DFT results

ScInS2 in P63/mmc by r²SCAN -> density ρ 4.13 g/cm3, energy relative to competing phases 42 meV/atom, cohesive energy Ec 4.59 eV/atom
NbV3O10 in Pmn2_1 by r²SCAN -> density ρ 3.42 g/cm3, energy relative to competing phases 35 meV/atom, cohesive energy Ec 6.05 eV/atom
V4RuPt7 in Cmm2 by LDA -> density ρ 16.76 g/cm3, energy relative to competing phases 39 meV/atom, N(EF) 0.81 per eV per atom
Os3As2S4 in P2_1 by r²SCAN -> density ρ 9.64 g/cm3, energy relative to competing phases 57 meV/atom, cohesive energy Ec 5.06 eV/atom
Au2Nb4N3 in R-3m by revTPSS -> density ρ 11.45 g/cm3, N(EF) 0.41 per eV per atom
Ta14InGa3SnC10 in P3m1 by r²SCAN -> density ρ 13.16 g/cm3, energy relative to competing phases 17 meV/atom, cohesive energy Ec 7.56 eV/atom, N(EF) 0.24 per eV per atom
NaCdAlAs2 in Cmc2_1 by r2SCAN+rVV10 -> density ρ 4.37 g/cm3, energy relative to competing phases 91 meV/atom, cohesive energy Ec 2.92 eV/atom
LuNi4Ag in F-43m by r²SCAN -> density ρ 10.65 g/cm3, energy relative to competing phases 13 meV/atom, cohesive energy Ec 4.58 eV/atom, N(EF) 0.78 per eV per atom